SnZrSSe<sub>3</sub> [#6], 2D sheet, 2 layers; LDA; electron effective mass: 0.54 m_e
Sr3V2O8 [R-3m]; LDA; electron effective mass: 1.80 m_e
Mg2MnCl6 [C2/m]; r²SCAN+rVV10 (remark: doubtful); electron effective mass: 1.95 m_e
AgNa<sub>4</sub>I<sub>5</sub> [#166]; PBEsol; electron effective mass: 0.26 m_e